We ran LAK on r²SCAN geometries on a metal with a share of the trapped electrons at an O vacancy holding one H (charge -1; with two electrons trapped on metals) in low-density amorphous InGaZnO4 (5.53 g/cm³) (remark: such values missed their lab check, which had only other elements; a learned potential made the glass; some sites may ionize in a larger cell; some sites aren't minima in HSE06; some sites include a lasting rearrangement of the glass; most sites are probably less stable than at charge +1) and found that its ¹¹⁵In quadrupole coupling constant magnitude C_Q averaged over the 3 sites where the ¹¹⁵In bonds to 4 O and 1 H is 275 MHz.
We ran r2SCAN on the nearest metal to an H on metal at interstitial H (charge -1) in In2O3 in the amorphous phase (remark: such values missed their lab check, which had only other elements; a learned potential made the glass; some sites aren't minima in HSE06; some sites include a lasting rearrangement of the glass; most sites probably have a lower form) and found that its average absolute ¹¹⁵In quadrupole coupling constant C_Q over 28 sites occupied by In is 220 MHz, its lowest absolute value of C_Q(¹¹⁵In) across 28 sites occupied by indium is 78 MHz, its ¹¹⁵In quadrupole coupling e²qQ/h (C_Q), largest magnitude among 28 sites occupied by In is 481 MHz, its 1σ spread in the magnitude of C_Q(¹¹⁵In) across 28 In sites is 86 MHz, its ¹¹⁵In quadrupole coupling constant magnitude C_Q averaged over the 8 sites where the ¹¹⁵In bonds to 4 O and 1 H is 206 MHz and its ¹¹⁵In quadrupole coupling constant magnitude C_Q averaged over the 16 sites where the ¹¹⁵In bonds to 5 O and 1 H is 232 MHz.
When the nearest metal to an H on metal at interstitial H (charge -1) in non-crystalline In–Ga–Zn oxide with [In]:[Ga]:[Zn] = 3:2:1 is calculated with r2SCAN (remark: such values missed their lab check, which had only other elements; a learned potential made the glass; some sites aren't minima in HSE06; some sites include a lasting rearrangement of the glass; most sites probably have a lower form), the average absolute ¹¹⁵In quadrupole coupling constant C_Q over 16 sites occupied by In is 279 MHz, the lowest absolute value of C_Q(¹¹⁵In) across 16 sites occupied by indium is 175 MHz, the ¹¹⁵In quadrupole coupling e²qQ/h (C_Q), largest magnitude among 16 sites occupied by In is 476 MHz, the 1σ spread in the magnitude of C_Q(¹¹⁵In) across 16 In sites is 98 MHz, the ¹¹⁵In quadrupole coupling constant magnitude C_Q averaged over the 5 sites where the ¹¹⁵In bonds to 4 O and 1 H is 311 MHz and the ¹¹⁵In quadrupole coupling constant magnitude C_Q averaged over the 10 sites where the ¹¹⁵In bonds to 5 O and 1 H is 273 MHz.
We ran HSE06 on r²SCAN geometries on a metal with a share of the trapped electrons at interstitial H (charge -1; with two electrons trapped on metals) in a-In-Ga-O (cation ratio In:Ga = 1:5) (remark: such values missed their lab check, which had only other elements; a learned potential made the glass; some sites may ionize in a larger cell; most sites include a lasting rearrangement of the glass; most sites are probably less stable than at charge +1) and found that its unsigned ¹¹⁵In QCC (C_Q), avg. of the 4 sites with In–O CN of 5 is 288 MHz.
We ran r2SCAN on a metal with a share of the trapped electrons at interstitial H (charge -1; with two electrons trapped on metals) in amorphous In-Ga-Zn oxide (In:Ga:Zn = 5:1:6) (remark: such values missed their lab check, which had only other elements; a learned potential made the glass; most sites may ionize in a larger cell; some sites aren't minima in HSE06; most sites include a lasting rearrangement of the glass; most sites are probably less stable than at charge +1) and found that its unsigned ¹¹⁵In QCC (C_Q), avg. of the 6 sites with In–O CN of 5 is 274 MHz.
When a metal with a share of the trapped electrons at an O vacancy (charge 0) in non-crystalline In–Ga–Zn oxide with [In]:[Ga]:[Zn] = 2:1:3 is calculated with r2SCAN (remark: such values missed their lab check, which had only other elements; a learned potential made the glass; some sites may ionize in a larger cell; some sites include a lasting rearrangement of the glass), the unsigned ¹¹⁵In QCC (C_Q), avg. of the 5 sites with In–O CN of 5 is 219 MHz.
We ran HSE06 on r²SCAN geometries on a metal with a share of the trapped electrons at interstitial H (charge -1; with two electrons trapped on metals) in non-crystalline In–Ga–Zn oxide with [In]:[Ga]:[Zn] = 3:1:1 (remark: such values missed their lab check, which had only other elements; a learned potential made the glass; most sites may ionize in a larger cell; some sites aren't minima in HSE06; most sites include a lasting rearrangement of the glass; most sites are probably less stable than at charge +1) and found that its average absolute ¹¹⁵In quadrupole coupling constant C_Q over 38 sites occupied by In is 290 MHz, its lowest absolute value of C_Q(¹¹⁵In) across 38 sites occupied by indium is 116 MHz, its ¹¹⁵In quadrupole coupling e²qQ/h (C_Q), largest magnitude among 38 sites occupied by In is 476 MHz, its 1σ spread in the magnitude of C_Q(¹¹⁵In) across 38 In sites is 101 MHz, its unsigned ¹¹⁵In QCC (C_Q), avg. of the 13 sites with In–O CN of 3 is 334 MHz and its unsigned ¹¹⁵In QCC (C_Q), avg. of the 16 sites with In–O CN of 4 is 305 MHz.
We ran r2SCAN on the nearest metal to an H on metal at an O vacancy holding one H (charge +1) in a-In-Zn-O (cation ratio In:Zn = 2:1) (remark: such values missed their lab check, which had only other elements; a learned potential made the glass; some sites aren't minima in HSE06; some sites include a lasting rearrangement of the glass) and found that its average absolute ¹¹⁵In quadrupole coupling constant C_Q over 17 sites occupied by In is 203 MHz, its lowest absolute value of C_Q(¹¹⁵In) across 17 sites occupied by indium is 117 MHz, its ¹¹⁵In quadrupole coupling e²qQ/h (C_Q), largest magnitude among 17 sites occupied by In is 352 MHz, its 1σ spread in the magnitude of C_Q(¹¹⁵In) across 17 In sites is 58 MHz, its ¹¹⁵In quadrupole coupling constant magnitude C_Q averaged over the 12 sites where the ¹¹⁵In bonds to 4 O and 1 H is 194 MHz and its ¹¹⁵In quadrupole coupling constant magnitude C_Q averaged over the 5 sites where the ¹¹⁵In bonds to 5 O and 1 H is 224 MHz.